Calculated properties

formula  case  method  remark  result
single Mo adatom at an A step (with a square microfacet) of Rh(111)  -  GGA-PBEsol  the same calculation in r2SCAN+rVV10 missed its lab check on barriers; the adatom is metastable, as it's lower once it enters or rearranges the surface  upper-terrace diffusion barrier (hopping) 0.455 eV; step-edge diffusion barrier (hopping along the step's foot) 0.857 eV; downhill hopping barrier across the step, from the upper edge 1.247 eV; step-edge (Ehrlich–Schwoebel) barrier for interlayer hopping, descent saddle minus terrace saddle 0.936 eV; E_a for step descent by exchange (initial state at the upper step edge) 0.280 eV; E_ES (exchange), descent saddle relative to terrace saddle -0.031 eV
underdense amorphous InGaZnO4 of density 5.24 g/cm³  Ga atom (bonded to 5 O; 3.62 Å from the defect) at an O vacancy holding one H (charge -1; as H on metal; the missing O was bonded to 1 Ga and 2 Zn; nearest metals Zn at 1.6 Å, Ga at 1.7 Å, Zn at 2.1 Å, Zn at 2.8 Å and Zn at 3.7 Å)  LAK on r²SCAN geometries  such values missed their lab check; a learned potential made the glass; it may ionize in a larger cell; metals trap two of the electrons, and in HSE06 such forms are almost never as stable as charge +1  ⁷¹Ga quadrupolar coupling constant C_Q -10.3 MHz
isolated system of one neutral zirconium atom and one neutral platinum atom  lowest electronic state found, relative to the separated-atom limit  scalar-relativistic LDA  not checked against measurements  energy relative to the separated atoms at R = 0.35 Å 10467.2 eV; energy relative to the separated atoms at R = 0.4 Å 7195.0 eV; energy relative to the separated atoms at R = 0.45 Å 5032.9 eV; energy relative to the separated atoms at R = 0.5 Å 3562.1 eV; energy relative to the separated atoms at R = 0.6 Å 1914.1 eV; energy relative to the separated atoms at R = 0.7 Å 1105.3 eV
hawleyite (CdS)  C interstitial (C_i)  r²SCAN  -  nearest-neighbor C-S distance (charge state +4) 1.71 Å; nearest-neighbor C-S distance (charge state +3) 1.75 Å; nearest-neighbor C-S distance (charge state +1) 1.60 Å
elementary step CH3CCH* + * → CH3CC* + H* on Ru(10-11)  -  optB88-vdW//rev-vdW-DF2  not checked against measurements  energy of reaction with all species adsorbed separately -0.33 eV
SOCl2 on the 2×1 reconstructed Si(100) surface terminated by one Cl per dimer atom  coverage 0.85 per nm², reacted: split into SCl2 (unbound) and O (on Si), 1 S-O bond opened  r²SCAN+rVV10  not checked against measurements; other products may be lower  ΔE_ads, reactive, from the gas phase (exothermic < 0) -2.55 eV
a-SiCN:H with 39 at.% H (modeled as Si36N22C28H54)  reaction Si-C + HCl → Si-Cl + H-C of one molecule with one Si-C bond, one site picked for a low-lying TS, d(Si–C) = 1.92 Å, attacked Si bound to 2 N + 2 C, leaving C to 1 H + 3 Si, ∠Si–C–X = 93°, 102°, 146°  PBE0-D3(BJ) on r²SCAN+rVV10 geometries  the glass is a bond-switching model  calculated Γ-point band gap of the cell before the molecule is introduced 5.49 eV; calculated band gap E_g of the simulation cell (Γ point, pre-reactive complex) 5.51 eV; calculated zone-centre energy gap of the cell at the product geometry 5.44 eV
densified glassy SiO2  one NO molecule, at one supercell's bottleneck, ringed by 9 Si and 9 O atoms and centred 2.04 Å from the nearest atom of the empty host, with a closest N–O contact of 2.23 Å  r²SCAN+rVV10  not checked against measurements; the glass is a bond-switching model; the search can miss sites where the gas takes an electron or reacts  permeation energy barrier ΔE_perm (top of the easiest pathway through the glass, with the free gas as zero) 1.48 eV; E_TS − E_min for diffusion (TS: highest point of the easiest path through the glass, min: lowest-energy site) 1.68 eV; ZPE correction to the permeation barrier 0.06 eV
one tin atom on an unsupported 1H-phase MoSe2 monolayer with one selenium vacancy on the upper side  -  RPBE on r²SCAN+rVV10 geometries  not checked against measurements; assumes that the spin changes freely  through-sheet diffusion barrier from above, starting at the landing site 5.62 eV; penetration barrier from below, relative to the landing site 3.54 eV
zinc-blende Ge0.5Si0.5  Fe interstitial (Fe_i), ordered structure, neutral defect with 2 unpaired electrons, defect concentration 1×10²⁰ cm⁻³, T = 300 K, RTA  r²SCAN + T-matrix and Boltzmann transport  this method missed its lab check; leaves out scattering by the defect's spin or reorientation; the real, disordered material conducts heat much less well  frequency at which the cumulative κ_L reaches 50% of its total 1.7 THz; mean free path below which phonons carry 50% of the heat 800 nm
*CHNH → *CNH + *H on the Al/Sc-terminated Al3Sc(111) facet  -  r²SCAN+rVV10//rev-vdW-DF2  not checked against measurements  energy of reaction with all species adsorbed separately 0.54 eV
gaseous ZrCl3(dmp)  name: trichloro(3-dimethylaminopropyl)zirconium  ωB97M-V//ωB97X-D3(BJ)  -  Zr 4d character of the added electron's orbital in the geometry-optimised anion 76 %; Cl 3p character of the added electron's orbital in the geometry-optimised anion 10 %; portion of the geometry-optimised anion's extra-electron orbital falling outside the shells occupied in the free atoms 9 %; RMS radius of the excess-electron orbital in the relaxed anion 1.6 Å